Simulation summary

TASK run on Mn2AlB2 MAB phase finished: net magnetization = 0.96 μ_B/atom